Simulation summary

Compound  Symmetry  Theory  Result
Cu2NiS3  #44  r²SCAN  magnetic moment 0.00 μ_B/atom
ScNbNi2Sn2  Pmn21  r²SCAN  average volume per atom 18.2 Å^3/atom